DFT results

Compound  Space group  Method  max. polar LO freq. [cm⁻¹]
Nb₂TlPS₁₀  Pc, no. 7  r2SCAN and r2SCAN+rVV10  627
Ga₅AgSe₄S₄  P-42m, no. 111  r2SCAN meta-GGA  369
BaHfP₂O₈  C2/m, no. 12  r2SCAN meta-GGA  1195
Mg4MnTe5  I-4  r2SCAN+rVV10 and HSE06  286
CrH₂P₃O₁₀·2H₂O  P2/c, no. 13  r2SCAN+U+rVV10 and HSE06  3754
CuBaP  P-6m2, no. 187  r2SCAN meta-GGA  268
GaCu₂GdSr₂O₇  Ima2, no. 46  r2SCAN and HSE06  714
SnAl₂MgO₆  R3, no. 146  r2SCAN meta-GGA  794
LuCu2O4  I41/a  r2SCAN and HSE06  649
tetragonal MoNiSr₂O₆  -  PBEsol+U  752
NiAs₂O₆  P-31m, no. 162  r2SCAN+U and HSE06  781
RhF₃  R-3c, no. 167  r2SCAN meta-GGA  610
TeO2  C2/c  r2SCAN and r2SCAN+rVV10  722
InS  Pnnm, no. 58  r2SCAN meta-GGA  322
SrMg3SnN4  Cm  r2SCAN meta-GGA  732
CrN₂  P-6m2, no. 187  r2SCAN meta-GGA  828